Calculated properties

r²SCAN predicts that an O atom (bonded to 2 In and 1 Zn; 3.10 Å from the defect) at an O vacancy holding two H (charge +2; as one H on metal and a hydroxyl; the missing O was bonded to 2 In and 1 Ga; nearest metals Ga at 1.7 Å, In at 2.0 Å, In at 2.4 Å, Ga at 3.3 Å and Zn at 3.8 Å) in low-density amorphous InGaZnO₄ (4.75 g/cm³) (remark: not checked against measurements; a learned potential made the glass; without the cell's charged background, about 0.2 eV higher per unit of positive charge; with the core hole its sign may differ) has an initial-state O 1s binding-energy shift (relative to its element's mean in the defect-free film) of 0.58 eV and an initial-state O 1s binding-energy shift (relative to the same atom without the defect) of 0.25 eV.